Simulation summary

the complex of AlH(CH3)Cl with SiCl3CH3 formed when AlH(CH3)2 and SiCl4 exchange ligands in the gas phase (multiplicity: singlet) was studied in PBE0-D3(BJ)//ωB97X-D3(BJ) (remark: not checked against measurements), where its enthalpy at 298 K relative to the separated reactants equals -133.4 kJ/mol.
Within ωB97M-V//r2SCAN+rVV10, the etch reaction NiO(s) + 2 Hacnac(g) → Ni(acnac)2(g) + H2O(g) (acnac = 4-iminopent-2-en-2-olate) of NiO(s) (Fm-3m) (remark: only r2SCAN+rVV10 has a lab check's verdict) is found to have an overall reaction energy per atom removed of 0.34 eV.
the AlH(CH3)2···CH3OH precursor complex on the gas-phase protolysis pathway to Al(CH3O)(CH3)2 + H2 (multiplicity: singlet) was studied in r2SCAN-D4//ωB97X-D3(BJ) (remark: not checked against measurements), where its enthalpy at 298 K relative to the separated reactants equals -85.3 kJ/mol.
HfO2 in the polar orthorhombic Pca2_1 structure with Si replacing 6.25% of the cations, the dopants filling adjacent (001) cation planes of the polar phase in turn (mechanically free Hf30Si2O64 cell, single-domain switching by way of Pbcm, oxygen traversing the cation layers) was studied in LDA (remark: not checked against measurements), where its switching barrier equals 193.0 meV per formula unit, its energy of the reversed state relative to the start, with the dopants left in place equals 0.0 meV per formula unit and its spontaneous polarization (half the charge switched along c) equals 75.0 μC/cm².
an isolated system of one neutral chlorine atom and one neutral tin atom (lowest-energy electronic solution found, vs. two non-interacting atoms) was studied in scalar-relativistic PBE0 (remark: not checked against measurements), where its interaction energy (1.2 Å apart) equals 61.10 eV, its interaction energy (1.3 Å apart) equals 40.41 eV, its interaction energy (1.4 Å apart) equals 25.89 eV, its interaction energy (1.5 Å apart) equals 15.75 eV, its interaction energy (1.6 Å apart) equals 8.764 eV and its interaction energy (1.8 Å apart) equals 0.861 eV.
the dissociation of adsorbed Hf(NH) into adsorbed HfN and H on Hf/N-terminated HfN(100) was studied in RPBE//rev-vdW-DF2 (remark: this method puts whole depositions too far uphill; the program warned about an electronic state), where its reaction energy (each species adsorbed separately) equals -0.10 eV.
A Hf atom (bonded to 7 O at 2.04 to 2.25 Å; 6.2 Å into the monoclinic HfO2 from the interface) in a stack of (001)-oriented monoclinic HfO2 on amorphous SiO2 was studied in HSE06 ΔSCF (remark: atoms' shifts narrowly missed their lab check; one small model of the interface; the frozen core made Hf's shifts 21% too large in test molecules), where its core-level Hf 4f binding-energy shift (relative to the mean line inside the monoclinic HfO2) equals 0.06 eV.
one molybdenum atom incorporated on the iridium sublattice of IrAl at 4.4 Å below the Al/Ir-terminated (110) face was studied in RPBE on rescaled rev-vdW-DF2 geometries (remark: the same calculation in rev-vdW-DF2 missed its lab check on pure metals), where its substitution energy (Mo taken from solid Mo, Ir returned to solid Ir) equals 2.13 eV.
TaNI adsorbed on N-terminated ε-TaN(10-11) was studied in rev-vdW-DF2, where its net Bader charge on the adsorbate equals 0.03 e, its work function change on adsorption (one adsorbate per 1.12 nm²) equals 0.29 eV and its highest harmonic wavenumber of the adsorbate equals 683 cm-1.
An O atom (bonded to 1 In, 2 Ga and 1 Zn; 2.87 Å from the defect) at an O vacancy holding one H (charge +1; as H on metal; the missing O was bonded to 1 In and 2 Zn; nearest metals Zn at 1.8 Å, In at 2.2 Å, Zn at 2.9 Å, Ga at 3.1 Å and Ga at 3.2 Å) in a-InGaZnO4 (low density, 5.24 g/cc) was studied in r2SCAN (remark: such values missed their lab check; a learned potential made the glass), where its quadrupole coupling C_Q of ¹⁷O equals -2.72 MHz and its field-gradient asymmetry η equals 0.21.
Within ωB97M-V//PBE0-D3(BJ), the gas-phase reaction AlH2Br → AlH2 + Br (remark: not checked against measurements) is found to have a reaction enthalpy at 298 K of 431.9 kJ/mol.
A surface Y atom (bonded to 5 O, and to N of the adsorbate; 1.1 Å below the adsorbate-free surface's top heavy atom) beside the adsorbed product of the step OH* + aniline → NHPh* + H2O on hydroxylated bixbyite Y2O3(111), with 3.1 bridging OH per nm² (coverage 0.52 per nm²) was studied in r2SCAN ΔSCF on r2SCAN+rVV10 geometries (remark: its lab check passed, but had no case like this; its calibration, in a metal, may not carry over; the product may have lower forms; less sure for a transition metal in a compound), where its core-level Y 3d5/2 binding energy (from the vacuum level of the adsorbate-free surface, calibrated to one measured line) equals 160.26 eV.
Within rev-vdW-DF2, the band of the O-H stretch of weakly hydrogen-bonded OH bonded to Hf and Si (one mode per cell) at the reacting site after the step Hf-O-H* + ZrCl4 → Hf-O-ZrCl3* + HCl (earlier: HfCl4 binds at O-H and loses Cl as HCl, then H2O replaces the grafted group's Cl with OH, releasing HCl (three times)) on α-cristobalite SiO2(101) with 4.9 single silanols per nm² (1.6 nm² cell) (remark: the product may have lower forms) is found to have a mean length of the stretching bonds of 0.989 Å.
the gas-phase dissociation SnHEt3 → SnEt3 + H was studied in PBE0-D3(BJ)//ωB97X-D3(BJ) (remark: not checked against measurements), where its bond dissociation energy at 0 K equals 3.08 eV.
A C atom (bonded to 3 H and C) of intact adsorbed Si(nPr)Cl3 on pristine TiN(100) (surface coverage 0.86 nm⁻²) was studied in r2SCAN+rVV10 (remark: at best metastable, as a reacted form is lower; a bond of the surface opens), where its bond length C-H equals 1.09 Å, its bond length C-C equals 1.52 Å and its height above the adsorbate-free surface's top heavy atom equals 3.8 Å.
Within r2SCAN+rVV10//rev-vdW-DF2, CHCHCCHCHC adsorbed on the Co(0001) surface (remark: the same calculation in rev-vdW-DF2 missed its lab check; its magnetic state may differ from rev-vdW-DF2's) is found to have a formation energy (against CH4(g) and H2(g)) of 7.75 eV.
Within LAK on r2SCAN geometries, an O atom (bonded to 2 In and 1 Zn; to 3 In and 1 Zn without the defect; 2.79 Å from the defect) at an O vacancy (charge 0; the missing O was bonded to 1 In, 2 Ga and 1 Zn; nearest metals Ga at 1.5 Å, In at 1.9 Å, Zn at 2.0 Å, Ga at 2.4 Å and In at 3.2 Å) in amorphous multicomponent oxide with In, Ga and Zn cations in a mole ratio of 2:1:3 (remark: such values missed their lab check; a learned potential made the glass) is found to have a quadrupole coupling C_Q of ¹⁷O of 3.06 MHz.
Within HSE06 on r2SCAN geometries, an O atom (bonded to 1 Ga and 3 Zn; to 4 Zn without the defect; 2.38 Å from the defect) at an O vacancy (charge 0; the missing O was bonded to 2 Ga and 1 Zn; nearest metals Ga at 1.6 Å, Ga at 1.6 Å, Zn at 2.9 Å, Zn at 3.4 Å and Zn at 3.4 Å) in amorphous Ga-Zn mixed oxide with a molar Ga-to-Zn ratio of 1:2 (remark: such values missed their lab check; a learned potential made the glass; includes a lasting rearrangement of the glass; the sign means little, as η is near 1) is found to have a quadrupole coupling C_Q of ¹⁷O of 2.23 MHz.
Within HSE06 (partly with r2SCAN force constants) + T-matrix and Boltzmann transport, the point defect Be(C) in cubic diamond (C) ([defect] = 1×10²⁰ cm⁻³, q = -2, ignoring scattering from mobile carriers) (remark: the same calculation in r2SCAN missed its lab check on dopants that give free carriers; from a small supercell, whose images affect the defect strongly) is found to have a mean phonon-defect scattering rate (4 THz) of 0.057 ns⁻¹, a mean phonon-defect scattering rate (6 THz) of 0.29 ns⁻¹, a mean phonon-defect scattering rate (8 THz) of 0.96 ns⁻¹, a mean phonon-defect scattering rate (12 THz) of 6.2 ns⁻¹, a mean phonon-defect scattering rate (16 THz) of 43 ns⁻¹ and a mean phonon-defect scattering rate (24 THz) of 61 ns⁻¹.
the aqueous cleavage of the Ge-Si bond of Ge(SiH3)2F-SiH3 (a cluster model of SiGe) by F⁻ (3 further explicit waters, etchant at 1 mol/L, direct path with no adduct) was studied in PBE0-D3(BJ)/SMD//B3LYP-D4 (remark: this method missed its lab check; the change with temperature is unreliable; ωB97M-V's barriers for Ge and SiGe are far above those from measured etch rates), where its log10 of the Eyring rate per bond in s⁻¹ (80 °C, 1 mol/L of etchant) equals -11.2.
The step edge parallel to [011] between (100) terraces of Rh (Fm-3m, no. 225) (no reconstruction, monolayer-high, from the (11 -1 1) vicinal surface with 14.7 Å wide terraces) was studied in r2SCAN+rVV10 on rescaled PBEsol geometries (remark: such dipoles came out smaller than the few measured ones), where its step dipole moment per period (positive if it lowers the work function) equals 0.119 D.
the gas-phase dissociative ionization e⁻ + IrHCl3 → IrCl3 + H⁺ + 2 e⁻ was studied in ωB97M-V//ωB97X-D3(BJ) (remark: not checked against measurements), where its thermochemical threshold energy at 0 K equals 16.06 eV.
The point defect Ag(Si) in beta-Si3N4 (total spin moment of 3 μB in the 0 charge state and 2 μB in the -1 charge state) was studied in DD-r2SCAN (remark: such values missed their lab check), where its emission width at 0 K (electron capture at charge 0) equals 0.59 eV and its emission width at 0 K (hole capture at charge -1) equals 0.50 eV.
the aqueous cleavage of the Si-O bond of SiH2(OH)-OSiH3 (a cluster model of hydrogen silsesquioxane) by acid hydrolysis with H3O⁺ (3 extra explicit H2O, [etchant] = 1 M, associative pathway) was studied in B3LYP-D4/C-PCM (remark: this method missed its lab check; probably too high, as the hydronium must stay beside the bond), where its Gibbs energy rise at 25 °C (between the two points that set ωB97M-V's barrier) equals 86.0 kJ/mol.
Within LC-ωPBE-D3(BJ)/SMD//B3LYP-D4, H3PO4 attack on SiH2(OSiH3)–OSiH3 (molecular model of hydridosilsesquioxane) in water with cleavage of the Si–O bond (3 extra explicit H2O, [etchant] = 1 M, associative pathway) (remark: this method missed its lab check) is found to have a Gibbs energy of the reactant complex relative to the separated reactants (25 °C) of 30.4 kJ/mol, a Gibbs energy of the first transition state relative to the separated reactants (Si-O forms, 25 °C) of 67.0 kJ/mol, a Gibbs energy of the first intermediate relative to the separated reactants (adduct, 25 °C) of 61.1 kJ/mol, a Gibbs energy of the second transition state relative to the separated reactants (H transfer, 25 °C) of 62.8 kJ/mol, a Gibbs energy of the second intermediate relative to the separated reactants (adduct, 25 °C) of 59.9 kJ/mol and a Gibbs energy of the product complex relative to the separated reactants (25 °C) of 38.1 kJ/mol.
4H-Ag (P63/mmc, no. 194) was studied in r2SCAN with spin–orbit coupling + Boltzmann transport, where its phonon-limited resistivity at 295 K (along a) equals 1.96 μΩ cm, its phonon-limited resistivity at 295 K (along c) equals 1.89 μΩ cm and its phonon-limited resistivity at 295 K (averaged over directions) equals 1.94 μΩ cm.
Within rev-vdW-DF2, Cu(hfac)2 adsorbed on Al-terminated θ-CuAl2(001) precovered with 3.8 C2H5 per nm² (1.83 nm² cell, hfac: hexafluoroacetylacetonate) (remark: the surface itself rearranges) is found to have a longest O-C bond length within the adsorbate of 1.49 Å, a longest C-C bond length within the adsorbate of 1.52 Å and a longest C-F bond length within the adsorbate of 1.42 Å.
A Zn atom (neighbours O at 1.88, 1.92, 2.07 and 2.17 Å; nearest metal In at 2.89 Å) in amorphous multicomponent oxide with In, Ga and Zn cations in a mole ratio of 2:1:2 (melt-quench model no. 1, without defects) was studied in LAK ΔSCF on r2SCAN geometries (remark: not checked against measurements; a learned potential made the glass), where its core-level Zn 2p binding-energy shift (relative to its element's mean in the defect-free film) equals -0.06 eV.
Within r2SCAN ΔSCF on r2SCAN+rVV10 geometries, a surface Co atom (bonded to 7 Si, and to C of the adsorbate; 0.2 Å below the adsorbate-free surface's top heavy atom) beside intact adsorbed Mo(CO)6 on bare CoSi2(111), ending in a Si-Co-Si trilayer (coverage 0.91 per nm²) (remark: its lab check passed, but had no case like this; at best metastable, as a reacted form is lower) is found to have a core-level Co 2p3/2 binding-energy shift (relative to the substrate's own line) of 0.44 eV, an initial-state part of the Co 2p3/2 shift (relative to the substrate's own line) of 0.56 eV and a final-state (screening) part of the Co 2p3/2 shift (relative to the substrate's own line) of -0.12 eV.
the aqueous oxidation of the Si-H bond of Si(NH2)3-H (a cluster model of hydrogen-rich nitride or polysilazane) by HO2⁻ (3 further explicit waters, etchant at 1 mol/L, multistep oxidation) was studied in PBE0-D3(BJ)/SMD//B3LYP-D4 (remark: this method missed its lab check), where its Gibbs energy barrier at 25 °C (largest rise from the reactants or any minimum reached first) equals 49.7 kJ/mol and its log10 of the Eyring rate per bond in s⁻¹ (25 °C, 1 mol/L of etchant) equals 4.1.
Within ωB97X-D3(BJ), the reactant complex of the gas-phase reaction HfCpCl3 + SiCl(OSiH3)3 → HfCl4 + Si(OSiH3)3(cyclo[CHCHCHCHCH]) (singlet; second reactant: a molecular model of a chloride; surface modeled: silica) is found to have a Hf-C distance (bond that the reaction breaks) of 2.47 Å, a Hf-C Mayer bond order (bond that the reaction breaks) of 1.87, a Si-Cl distance (bond that the reaction breaks) of 2.05 Å, a Si-Cl Mayer bond order (bond that the reaction breaks) of 1.11, a Hf-Cl distance (bond that the reaction forms) of 4.01 Å and a Hf-Cl Mayer bond order (bond that the reaction forms) of 0.04.
the gas-phase reaction BMe2(NHMe) → BMe2 + NHMe was studied in PBE0-D3(BJ) (remark: not checked against measurements), where its bond dissociation enthalpy at 298 K equals 527.8 kJ/mol and its reaction entropy at 298 K and 1 bar equals 189 J/(mol K).